Calculated properties

We ran HSEsol on Ba2Sr4Bi3O2(100) surface (space group I4/mmm, tetragonal) (7.6 Å thick) and found that its average DOS within approximately ±0.2 eV of the Fermi level is 0.513 states/eV per atom.
When Sc4AgCu2Ga(10-10) surface (space group R-3m, rhombohedral) (6.7 Å thick) is calculated with r2SCAN+D3(BJ), the average DOS within approximately ±0.2 eV of the Fermi level is 0.842 states/eV per atom.
When Ru2Ni(001) surface (space group Cmcm, orthorhombic) (6.3 Å thick) is calculated with PBEsol, the average DOS within approximately ±0.2 eV of the Fermi level is 1.289 states/eV per atom.
We ran HSE06 on MnFeS3(010) surface (space group P21/m, monoclinic) (9.7 Å thick) and found that its average DOS within approximately ±0.2 eV of the Fermi level is 0.142 states/eV per atom, its spin polarisation in the vicinity of the Fermi level is 99.99 % and its highest spin moment of any atom is 3.402 μB.
When HfRhGe(10-10) surface (space group P-62m, hexagonal) (11.3 Å thick) is calculated with PBEsol, the average DOS within approximately ±0.2 eV of the Fermi level is 0.712 states/eV per atom.
When PdAuIn4 (space group P4/mmm, tetragonal) is calculated with HISS, the average DOS within approximately ±0.2 eV of the Fermi level is 0.284 states/eV per atom.
We ran LDA on Sc5ZrRh4 (space group P4/mmm, tetragonal) and found that its average DOS within approximately ±0.2 eV of the Fermi level is 0.718 states/eV per atom.
We ran r²SCAN on Co2PdNi (space group P-6m2, hexagonal) and found that its average DOS within approximately ±0.2 eV of the Fermi level is 0.957 states/eV per atom, its average electron speed at the Fermi level is 3.431 10⁵ m/s, its spin polarisation in the vicinity of the Fermi level is -71.46 %, its Voigt–Reuss–Hill shear modulus is 72.49 GPa, its aggregate Young's modulus Y (VRH) is 195.1 GPa and its elastic stiffness constant C11 is 332.8 GPa.